Calculations on monoclinic Zn4Cd2STe4Se (space group Cm, No. 8) with Stillinger-Weber (force field) yield a speed of sound (shear waves, polycrystal) of 2.180 km s⁻¹ and an elastic Debye temperature θD of 240.0 K.

With PBEsol, we obtain for Mn4Co3Ni (space group P4/mmm) a speed of sound (shear waves, polycrystal) of 3.513 km s⁻¹ and an elastic Debye temperature θD of 519.6 K.

With SevenNet-0 (machine-learned potential), we obtain for rhombohedral BaSb2AlGaO7 (space group R3, No. 146) a speed of sound (shear waves, polycrystal) of 2.004 km s⁻¹ and an elastic Debye temperature θD of 254.8 K.

With r2SCAN, we obtain for La4PtNiPd2 (space group Pmm2) a speed of sound (shear waves, polycrystal) of 1.468 km s⁻¹ and an elastic Debye temperature θD of 169.1 K.

Calculations on CsLiTeBr2Cl4 (space group C2) with PBEsol yield a speed of sound (shear waves, polycrystal) of 1.157 km s⁻¹ and an elastic Debye temperature θD of 120.0 K.

With PET-OMat-S (machine-learned potential), we obtain for monoclinic Sn4Pb4Se2TeS5 (space group Pm, No. 6) a speed of sound (shear waves, polycrystal) of 1.470 km s⁻¹ and an elastic Debye temperature θD of 160.0 K.

Calculations on tetragonal GaNi4Fe3 (space group I4/mmm, No. 139) with PBEsol yield a speed of sound (shear waves, polycrystal) of 3.158 km s⁻¹ and an elastic Debye temperature θD of 472.9 K.

Calculations on tetragonal VSc2AsO8 (space group I-4m2, No. 119) with PBEsol yield a speed of sound (shear waves, polycrystal) of 3.822 km s⁻¹ and an elastic Debye temperature θD of 563.3 K.

With PET-OMat-S (machine-learned potential), we obtain for orthorhombic Al6Rh2CoRu3 (space group Cmmm, No. 65) a speed of sound (shear waves, polycrystal) of 3.687 km s⁻¹ and an elastic Debye temperature θD of 516.0 K.

With PET-MAD-S 1.6+D3(BJ) (machine-learned potential), we obtain for Rb2PdBr2ClI (space group Amm2) a speed of sound (shear waves, polycrystal) of 1.479 km s⁻¹ and an elastic Debye temperature θD of 147.2 K.

Calculations on orthorhombic Pt2Pd2CoFe5 (space group Pmm2, No. 25) with PET-OMat-S (machine-learned potential) yield a speed of sound (shear waves, polycrystal) of 2.138 km s⁻¹ and an elastic Debye temperature θD of 300.2 K.

With PET-MAD-S 1.6 (machine-learned potential), we obtain for triclinic K3RbCl8 (space group P1, No. 1) a speed of sound (shear waves, polycrystal) of 1.692 km s⁻¹ and an elastic Debye temperature θD of 175.4 K.

Calculations on orthorhombic PbSn3Fe2 (space group Fmm2, No. 42) with SevenNet-l3i5 (machine-learned potential) yield a speed of sound (shear waves, polycrystal) of 1.417 km s⁻¹ and an elastic Debye temperature θD of 175.1 K.

Calculations on TaNb3W3 (space group Cmcm) with PET-MAD-S 1.6 (machine-learned potential) yield a speed of sound (shear waves, polycrystal) of 2.055 km s⁻¹ and an elastic Debye temperature θD of 266.1 K.

Calculations on Ta8Rh2GaSn (space group P422) with PBEsol yield a speed of sound (shear waves, polycrystal) of 2.011 km s⁻¹ and an elastic Debye temperature θD of 261.2 K.

Calculations on triclinic Ni4CaSr7 (space group P1, No. 1) with PET-OMat-S (machine-learned potential) yield a speed of sound (shear waves, polycrystal) of 1.717 km s⁻¹ and an elastic Debye temperature θD of 173.2 K.

With PET-OMat-S (machine-learned potential), we obtain for monoclinic GaInNi4La3 (space group Cm, No. 8) a speed of sound (shear waves, polycrystal) of 1.618 km s⁻¹ and an elastic Debye temperature θD of 198.1 K.

Calculations on Au4SiGeO6 (space group P1) with MACE-MPA-0 (machine-learned potential) (remark: doubtful: it relaxed to a cell whose proportions differ from the given one's by over 8%) yield a speed of sound (shear waves, polycrystal) of 1.406 km s⁻¹ and an elastic Debye temperature θD of 188.5 K.

With SevenNet-0 (machine-learned potential), we obtain for Mg2Cu4SiGeS6Se2 (space group Cm) a speed of sound (shear waves, polycrystal) of 2.297 km s⁻¹ and an elastic Debye temperature θD of 283.0 K.

Calculations on tetragonal Al6Co6Nb2WTa (space group I4mm, No. 107) with PET-OMat-S (machine-learned potential) yield a speed of sound (shear waves, polycrystal) of 2.799 km s⁻¹ and an elastic Debye temperature θD of 387.8 K.

Calculations on monoclinic Ni2Ir4W5Mo (space group Cm, No. 8) with MACE-MPA-0 (machine-learned potential) yield a speed of sound (shear waves, polycrystal) of 2.226 km s⁻¹ and an elastic Debye temperature θD of 306.3 K.

With MACE-MPA-0 (machine-learned potential), we obtain for MnCoFe4Pt2Pd2Ni2 (space group Pm) a speed of sound (shear waves, polycrystal) of 2.415 km s⁻¹ and an elastic Debye temperature θD of 340.3 K.

Calculations on monoclinic Sn4Cd2Pb2Te3S5 (space group Cm, No. 8) with PET-OMat-S (machine-learned potential) yield a speed of sound (shear waves, polycrystal) of 1.425 km s⁻¹ and an elastic Debye temperature θD of 155.0 K.

Calculations on BaSr5N3H3 (space group P31m) with PET-OMAD-S (machine-learned potential) yield a speed of sound (shear waves, polycrystal) of 2.294 km s⁻¹ and an elastic Debye temperature θD of 281.0 K.